{"compound": "P42/nmc-phase Hf0.5Zr0.5O2 whose cation sites are 6.25% Y and whose O sites are 1.56% vacant, the vacancies compensating the dopant", "system": "epitaxial constraint: polar phase (111), biaxial strain 0%, orientation of lowest energy for this phase, 1 SQS, Hf15Zr15Y2O63", "method": "r2SCAN+rVV10", "Y effective coordination number": 7.7, "average bond distance of Y to its bonded neighbors [Å]": 2.313, "Hf effective coordination number": 6.6, "average bond distance of Hf to its bonded neighbors [Å]": 2.136, "Zr effective coordination number": 6.8, "average bond distance of Zr to its bonded neighbors [Å]": 2.159}